Computed values

We ran r2SCAN on Cs$_3$KCd$_2$Sn$_2$ in Pm and found that its electron m* (∥ b) is 0.51 m_0, its m$_e$* (11° from [10$\bar{1}$]) is 0.73 m_0 and its m$_e$* (7° from [101]) is 2.0 m_0.
We ran r2SCAN+rVV10 on SiTeI in C2/m and found that its unsigned quadrupole coupling constant (QCC) of I is 1282 MHz and its position of the highest-frequency peak in the iodine NQR spectrum is 384 MHz.
When ScAu6In in C2/m is calculated with r2SCAN, the average volume per atom is 18.2 Å³/atom.
When NbVW in P4/nmm is calculated with r2SCAN, the unsigned quadrupole coupling constant (QCC) of V is 1.37 MHz, the position of the highest-frequency peak in the vanadium NQR spectrum is 0.294 MHz, the V$_{zz}$(W) is 3.57 ×10²¹ V/m² and the η of the EFG at W is 0.00.
When KRuTeO$_6$ in P312 is calculated with r2SCAN, the compression modulus is 59 GPa.
When BaAg2Al6 in P4/mmm is calculated with r2SCAN, the compression modulus is 64 GPa.
We ran r2SCAN on ScCu in Pnma and found that its imaginary dielectric function ε$_2$ (interband only) at 0.5 eV is 68, its imaginary dielectric function ε$_2$ (interband only) at 0.75 eV is 53, its imaginary dielectric function ε$_2$ (interband only) at 1 eV is 37, its imaginary dielectric function ε$_2$ (interband only) at 1.25 eV is 30, its imaginary dielectric function ε$_2$ (interband only) at 1.5 eV is 20 and its imaginary dielectric function ε$_2$ (interband only) at 2 eV is 12.
When HfNiRhIn in F$\bar{4}$3m is calculated with r2SCAN (remark: metallic, and in good metals electrons carry most of the heat), the Pugh's ratio B/G is 3.09, the v$_l$ is 4.59 km/s, the transverse speed of sound is 2.18 km/s, the average sound velocity is 2.45 km/s, the θ$_{Debye}$ is 290 K and the κ$_L$,min is 0.78 W m⁻¹ K⁻¹.
We ran r2SCAN on BaHf15O31 in P1 and found that its hole effective mass at 13 degrees from the crystallographic a direction is 2.2 m_0, its hole effective mass at 14° from [01$\bar{1}$] is 11 m_0 and its hole effective mass at 15° from [011] is 16 m_0.
We ran r2SCAN on SrMgNi in Immm and found that its V$_{zz}$(Sr) is 1.46 ×10²¹ V/m², its η of the EFG at Sr is 0.45, its unsigned quadrupole coupling constant (QCC) of Sr is 10.8 MHz, its position of the highest-frequency peak in the strontium NQR spectrum is 1.77 MHz, its V$_{zz}$(Mg) is 0.79 ×10²¹ V/m² and its η of the EFG at Mg is 0.94.
We ran r2SCAN on NiAu$_2$Te$_2$ in Ibam and found that its Ni–Te nearest-neighbor distance is 2.63 Å and its Ni–Au nearest-neighbor distance is 2.69 Å.
We ran r2SCAN on Cr2RuIr5 in Amm2 and found that its plasma frequency is 5.94 eV, its square root of the mean-square Fermi velocity is 4.98 ×10⁵ m/s, its ρ$_0$ × λ is 7.61 ×10⁻¹⁶ Ω m², its ω$_p$,min is 5.61 eV, its highest plasma frequency ω$_p$ in any direction is 6.51 eV and its ρ$_{0λ}$ along the best axis is 6.31 ×10⁻¹⁶ Ω m².
We ran r2SCAN+rVV10 on CuSe4S2Br2 in P-1 and found that its average volume per atom is 25.1 Å³/atom.
When YIn$_2$ in P6/mmm is calculated with r2SCAN, the N(E$_F$) is 0.45 per eV per atom.
We ran r2SCAN on ScPaGeO$_6$ in P$\bar{3}$1c and found that its VB1–VB2 splitting is 0.24 eV.
When C₁₅H₈BrNS₂ in #2 is calculated with r2SCAN+rVV10, the C$_{11}$ is 17.8 GPa, the C$_{12}$ is 7.2 GPa, the C$_{13}$ is 11.7 GPa, the C$_{22}$ is 17.0 GPa, the C$_{23}$ is 2.8 GPa and the C$_{33}$ is 38.8 GPa.
We ran r2SCAN on weberite-type Gd$_3$NbO$_7$ in Cmcm and found that its effective valence band density of states (300 K) is 3.9e+19 cm^-3, its VB1–VB2 splitting in the spin channel of the VBM is 0.07 eV and its energy separation between the spin-up and spin-down valence-band maxima is 0.35 eV.
When CaZnO$_2$ in Pna2$_1$ is calculated with r2SCAN, the Zn–O nearest-neighbor distance is 1.94 Å and the Ca–O nearest-neighbor distance is 2.20 Å.
We ran r2SCAN+rVV10 on Ba$_6$Sb$_3$P in P2$_1$/c and found that its m*$_{DOS}$ (electrons) is 0.31 m_0, its effective density of states for electrons at room temperature is 4.3e+18 cm^-3, its energy separation to the next conduction band is 0.43 eV, its effective mass (holes) is 3.2 m_0, its valence-band density-of-states effective mass is 7.0 m_0 and its effective valence band density of states (300 K) is 4.6e+20 cm^-3.
We ran r2SCAN+rVV10 on Sr3Bi2Te2S4 in R-3m and found that its hole eff. mass (ab plane) is 1.1 m_0 and its hole effective mass along the c axis is 7.0 m_0.
When MgNi$_3$Al$_2$ in P4/mmm is calculated with r2SCAN, the ρλ along the worst axis is 12.3 ×10⁻¹⁶ Ω m².
When Ca$_3$ZnIn$_2$ in Cmmm is calculated with r2SCAN, the unscreened plasma energy of the conduction electrons is 6.00 eV, the minimum principal-axis bare plasma energy ħω_p,min is 5.90 eV, the lowest plasmon energy is 11.43 eV, the localised surface plasmon Q factor (−ε$_1$/ε$_2$) for 633 nm light is 0.51, the opaque-surface solar absorptance α$_{sol}$ is 33 % and the fraction of daylight transmitted by a 10-nm-thick film is 35 %.
We ran r2SCAN on ZnMoO$_4$ in P2$_1$/c and found that its linear pressure coefficient of E$_g$ is -45.0 meV/GPa, its calculated ∂E$_g$/∂(ln V) is 2.35 eV, its calculated rate of change of the minimum vertical gap with the natural logarithm of volume is 2.23 eV and its B is 52.2 GPa.
When Er$_2$SiAt$_2$ in P$\bar{3}$m1 is calculated with r2SCAN+rVV10, the Er–Si nearest-neighbor distance is 2.85 Å and the Er–At nearest-neighbor distance is 3.20 Å.